{"formula": "D019 Ti3Sn", "sg": "P63/mmc", "case": "+0.75% uniaxial strain along [0001]", "xc": "DFT-r2SCAN", "remark": "doubtful: the average over energy may be far from the value at the Fermi level itself, and can even change the other way", "electronic density of states near the Fermi level (within about 0.2 eV) [states/eV per atom]": 1.039}
{"formula": "orthorhombic Mo₂Co₅Rh", "sg": "Amm2", "case": "(010) in-plane biaxial strain of +3%, no out-of-plane cell relaxation", "xc": "DFT-r2SCAN", "electronic density of states near the Fermi level (within about 0.2 eV) [states/eV per atom]": 0.620, "spin polarisation near the Fermi level [%]": 16.03, "highest spin moment of any atom [Bohr magnetons]": 1.126}
{"formula": "Nb3Sb", "sg": "Pm-3n", "case": "+2% uniaxial strain along [001]", "xc": "DFT-r2SCAN", "electronic density of states near the Fermi level (within about 0.2 eV) [states/eV per atom]": 0.502, "E(ε) − E(0) [meV per atom]": 6.109, "applied uniaxial stress (σ > 0 for tension) [GPa]": 5.398}
{"formula": "tetragonal Fe₈Ag", "sg": "I4/mmm", "case": "FM ordering", "xc": "DFT-PBEsol", "electronic density of states near the Fermi level (within about 0.2 eV) [states/eV per atom]": 1.035, "spin polarisation near the Fermi level [%]": -13.42, "highest spin moment of any atom [Bohr magnetons]": 2.423}
{"formula": "tetragonal TaV₂Ge₂", "sg": "P4/mbm", "case": "+2% axial strain along [100] at fixed cross-section", "xc": "LAK", "electronic density of states near the Fermi level (within about 0.2 eV) [states/eV per atom]": 0.677, "E(ε) − E(0) [meV per atom]": 1.431, "applied uniaxial stress (σ > 0 for tension) [GPa]": 3.375}
{"formula": "Pt2Si3", "sg": "P63/mmc", "case": "at 4 GPa", "xc": "DFT-r2SCAN", "electronic density of states near the Fermi level (within about 0.2 eV) [states/eV per atom]": 0.242}
{"formula": "hexagonal ZrP", "sg": "P6₃/mmc", "case": "lattice fixed to that of NpP", "xc": "LDA+U", "electronic density of states near the Fermi level (within about 0.2 eV) [states/eV per atom]": 0.570, "Fermi velocity averaged over the Fermi surface [10⁵ m/s]": 4.223}
{"formula": "tetragonal ordered Pd₄Te₀.₅S₀.₅", "sg": "P4̄", "case": "strained +4.5% in shear between [110] and [001]", "xc": "DFT-HSE06", "electronic density of states near the Fermi level (within about 0.2 eV) [states/eV per atom]": 0.341, "E(ε) − E(0) [meV per atom]": 3.904, "σ_shear [GPa]": 1.682}